At the DFT-r2SCAN level, the Ta-Nb-Co compound TaNbCo (#125) shows an a-axis length of 6.077 Å, a cell length c of 9.977 Å, a ρ_calc of 12.00 g/cm^3 and a nearest-neighbor distance averaged over all atoms of 2.561 Å. At the PET-MAD-S 1.6 (machine-learned potential) level, AlGa2As2P (#44) shows an isotropic shear modulus μ (Hill approximation) of 42.78 GPa, an isotropic Young's modulus in the Voigt–Reuss–Hill (VRH) scheme of 106.6 GPa, a Poisson's ratio νH in the Hill approximation of 0.246, a theoretical Vickers hardness (Hv, empirical model) of 6.459 GPa, a longitudinal acoustic velocity (polycrystalline average) of 5.394 km s⁻¹ and a polycrystalline transverse sound velocity of 3.129 km s⁻¹. According to DFT-PBEsol, Fe4NiGa5 (P4/mmm) has a heat of formation of -0.19 eV atom⁻¹. At the SevenNet-l3i5 (machine-learned potential) level, the Ta-W compound TaW2 (#65) shows an atomic volume of 16.6 Å³/atom. According to DFT-PBEsol, HfOS (#198) has an atomic volume of 15.0 Å³/atom. At the SCAN+rVV10 level, PbRuO3 (lead ruthenium oxide) (#11) shows a heat of formation of -1.15 eV atom⁻¹. According to HSE03, the Rh-Ag-Cu-Al compound RhAg2Cu2Al5 (#8) has a computed energy band gap of 0.00 eV. At the r2SCAN+D3(BJ) level, NaLiV2S4 (sodium lithium vanadium sulfide) (#164) shows a lowest zone-centre optic mode frequency (negative when imaginary) of 72.94 cm⁻¹. At the DFT-r2SCAN level, the La-Cu-In-Ga compound LaCuInGa2 (#44) shows a near-Fermi-level density of states (DOS, window half-width ≈ 0.2 eV) of 0.276 states/eV per atom. At the DFT (LDA) level, Br3F (#36) shows a hole conductivity effective mass (directional harmonic mean) of 3.195 mₑ. At the DFT-r2SCAN level, Mo2Cr2C3 (molybdenum chromium carbide) (#12) (+1.5% axial strain in the [010] direction) shows an a-axis length of 10.01 Å, a b-axis lattice constant of 3.069 Å, a cell length c of 5.070 Å, a ρ_calc of 7.386 g/cm^3, a nearest-neighbor distance averaged over all atoms of 1.996 Å and a shortest C nearest-neighbour distance of 1.952 Å. According to MACE-MPA-0 (machine-learned potential), InCoS2 (indium cobalt sulfide) (#166) (lattice parameters set to AuCoS2 values) has a C11 of 129.2 GPa, a C12 of 74.09 GPa, a C13 of 95.77 GPa and a C33 of 252.2 GPa.